DFT results

At the r²SCAN level, monoclinic Ru₂PtNiSi₄ (Pm, No. 6) shows an electronic density of states near the Fermi level (within about 0.2 eV) of 0.170 states/eV per atom.
According to GGA-PBE, tetragonal V₂Se₅ (I4/mmm, No. 139) (at 2 GPa) has an electronic density of states near the Fermi level (within about 0.2 eV) of 0.734 states/eV per atom.
At the revPBE level, PdIr (R-3m) (+2.4% biaxial strain in the (0001) plane) (remark: doubtful: the average over energy may be far from the value at the Fermi level itself, and can even change the other way) shows an electronic density of states near the Fermi level (within about 0.2 eV) of 1.183 states/eV per atom.
According to vdW-DF-cx, rhombohedral CuTlF₄ (R3̄m, No. 166) has an electronic density of states near the Fermi level (within about 0.2 eV) of 0.726 states/eV per atom, a spin polarisation of the electronic states near the Fermi level of -80.21 % and a maximum local spin moment of 0.368 μ_B.
According to GGA-PBEsol, trigonal Co₃Ni₄Cu (P3m1, No. 156) ((101̄0) in-plane biaxial strain of -2%) has an electronic density of states near the Fermi level (within about 0.2 eV) of 1.112 states/eV per atom, a spin polarisation of the electronic states near the Fermi level of -70.98 %, a maximum local spin moment of 1.660 μ_B, an E_strain of 11.14 meV per atom and a mean biaxial stress (tension positive) of -8.628 GPa.
At the PBE+D3(BJ) level, trigonal TiS₂ (P3̄m1, No. 164) (uniaxial strain ∥ [112̄0]: +2.25%, transverse dimensions constant) (remark: doubtful) shows an electronic density of states near the Fermi level (within about 0.2 eV) of 0.161 states/eV per atom.
At the LAK level, Nb2CN (P-3m1) shows an electronic density of states near the Fermi level (within about 0.2 eV) of 0.430 states/eV per atom.
At the PBE+D3(BJ) level, tetragonal MgCu₂ (I4/mmm, No. 139) (uniaxial strain ε = -3% along [100]) shows an electronic density of states near the Fermi level (within about 0.2 eV) of 0.309 states/eV per atom, an avg. Fermi velocity vF of 10.62 10⁵ m/s and a longitudinal stress in uniaxial tension (+) or compression (−) of 0.573 GPa.
According to DFT-LDA, hexagonal WNbTe₄ (P6̄m2, No. 187) (at 4 GPa) has an electronic density of states near the Fermi level (within about 0.2 eV) of 0.578 states/eV per atom.
At the GGA-PBE level, C15 LaNi2 (Fd-3m) (-4.5% biaxial strain in the (001) plane) shows an electronic density of states near the Fermi level (within about 0.2 eV) of 0.578 states/eV per atom, an E_strain of 28.29 meV per atom and a mean biaxial stress (tension positive) of -6.681 GPa.
At the DFT-LDA level, tetragonal LaLiGa₃ (I4̄m2, No. 119) shows an electronic density of states near the Fermi level (within about 0.2 eV) of 0.305 states/eV per atom.
According to GGA-PBEsol, rhombohedral AgInSe₂ (R3̄m, No. 166) (uniaxial strain ε = +0.8% along [11̄00]) has an electronic density of states near the Fermi level (within about 0.2 eV) of 0.360 states/eV per atom, an avg. Fermi velocity vF of 4.786 10⁵ m/s, an E_strain of 0.274 meV per atom and a longitudinal stress in uniaxial tension (+) or compression (−) of 0.545 GPa.